According to RPBE on rescaled PBEsol geometries, atomic H_ads on the (111) face of Co in Fm-3m (H in a mid-terrace hcp site on unreconstructed vicinal (332), coordinated to 3 terrace Co, close-packed B-type steps (triangular microfacet), terrace width 11.3 Å, one H per 7.3 Å of step) has a μ(H) of 0.0 μ_B.